r2SCAN+rVV10 gives SiMe4 adsorbed on dried amorphous SiO2, with strained, exposed Si and 1.4 free OH per nm² (non-dissociative adsorption, θ = 0.69 nm⁻²) (remark: this method missed its lab check; one small patch, and a learned potential made the glass; the surface is metastable, as it has a lower form) an E$_{slab}$+ads − E$_{slab}$ − E$_{ads}$,free of -0.47 eV.